- LaAs₅ (P2₁/m), neutral vacant lanthanum site (VLa), in the arsenic-rich limit, using a cell of 36 atoms: hybrid DFT (HSE06) (remark: doubtful: it includes the strain energy of another functional's geometry) defect formation energy 1.66 eV
- BaTeSe (Imm2), neutral vacant selenium site (VSe) (next to 2 Te), vs. pure elements, 36 atoms/cell: TM (remark: doubtful: it includes the strain energy of another functional's geometry) defect formation energy 1.26 eV
- In4AsSb3 (I-42m), neutral As-on-Sb antisite (site 1 of 2), 32-atom cell, from the pure elements: SevenNet-l3i5 (machine-learned potential) defect formation energy -0.14 eV
- TlLaI, neutral iodine on the thallium site (ITl) in a sheet, vs. pure elements, 24 atoms/cell: r2SCAN+D3(BJ)-ATM (remark: doubtful: it includes the strain energy of another functional's geometry) defect formation energy 0.62 eV
- Ga₆PSb₅ (P3m1), neutral vacant antimony site (VSb) (site 2 of 5), vs. pure elements, 36 atoms/cell: r2SCAN+rVV10 defect formation energy 2.97 eV
- NiScF₅ (C2/c), neutral nickel on the scandium site (NiSc), vs. pure elements, 28 atoms/cell: WC (remark: not the ground state; doubtful: it includes the strain energy of another functional's geometry) defect formation energy 9.99 eV
- SnCa₃F₂ (Cmcm), neutral vacant fluorine site (VF), vs. pure elements, 24 atoms/cell: DFT (LDA) (remark: doubtful: it includes the strain energy of another functional's geometry) defect formation energy 6.75 eV
- IrNiKCl₆ (P312), neutral interstitial potassium (Kᵢ), vs. pure elements, 27 atoms/cell: SevenNet-0 (machine-learned potential) defect formation energy -2.30 eV
- Na2Nb2Se3S (P3m1), neutral S vacancy, 32-atom cell, from the pure elements: DFT-PBEsol defect formation energy 4.22 eV
- BiSbTe (Pnma), neutral vacant antimony site (VSb), vs. pure elements, 24 atoms/cell: hybrid DFT (HSE06) (remark: doubtful: it includes the strain energy of another functional's geometry) defect formation energy 1.34 eV
- Hf4AlC2Te (P-6m2), neutral Hf vacancy (site 1 of 2), 32-atom cell, from the pure elements: PET-OMat-S (machine-learned potential) defect formation energy 3.33 eV
- In3Ga4P5As2 (Cm), neutral Ga-on-P antisite (site 2 of 5), 42-atom cell, from the pure elements: DFT (r2SCAN) (remark: doubtful) defect formation energy 2.31 eV